First-principles data

HSE predicts that a (0 1 0)-oriented surface of MoTa (C2/m) (d_slab = 6.8 Å) has a work function of 4.81 eV.
GGA-PBEsol gives the (110) surface of MgHf2Ir3 (P4/mmm) (8.9 Å film) a work function of 4.45 eV.
rVV10 predicts that an atomically thin sheet of Mo₃WTaS₁₀ (Cm) (number of layers: 1) has a work function of 5.90 eV.
HSE gives a (1 0 1)-oriented surface of ZnZr₄Hf (P4/mmm) (d_slab = 12.2 Å) a work function of 3.36 eV.
BEEF-vdW gives a (0 1 0)-oriented surface of Ni₂Co₂Ru₃ (Cm) (d_slab = 3.9 Å) a work function of 4.61 eV.
r2SCAN+rVV10 gives the (001) surface of Pt6Ni2Al (C2/m) (7.7 Å film) a work function of 5.21 eV.
HSE predicts that a (0001) thin film of Rh (thickness ≈ 13 Å) has a work function of 4.88 eV.
GGA-PBEsol gives a (110) thin film of CuPd₂Mg (about 11 Å thick, with gold in place of the outermost copper) a work function of 4.54 eV.
WC predicts that a (0 0 1)-oriented surface of MoSi2-type Al₂Os (d_slab = 12.4 Å) has a work function of 3.17 eV.
GGA-PBEsol gives a (10-10) thin film of Pt₂CoO₆ (with a thickness of about 13 Å, orientation given in the ordered crystal's own axes) a work function of 5.94 eV.
GGA-PBEsol predicts that a P-for-Se substitution (next to 3 Pd) in a sheet of SnPdSe₃ (substituted fraction x = 1/12) has a work function of 5.18 eV.
GGA-PBEsol gives a (10-10)-oriented surface of Mo₃V₃Sb₂ (R32) (d_slab = 4.1 Å) a work function of 4.10 eV.
LDA predicts that an atomically thin sheet of SnMnSe₄ (P2/m) (2 monolayers) has a work function of 5.88 eV.
HSE gives a (1 1 0)-oriented surface of In₈Ag (I4/mmm) (d_slab = 13.9 Å) a work function of 4.11 eV.
GGA-PBEsol predicts that a (0 1 0)-oriented surface of CuSc₂Se (Cmcm) (d_slab = 10.5 Å) has a work function of 3.68 eV.
r²SCAN gives the (101) surface of VPt (P4/mmm) (11.0 Å film) a work function of 5.05 eV.